## BiSb5Se9 (space group Cm)
TM results
remark: doubtful: it includes the strain energy of another functional's geometry
energy of mixing from Bi2Se3 and Sb2Se3 in the R-3m structure: 0.224 meV/atom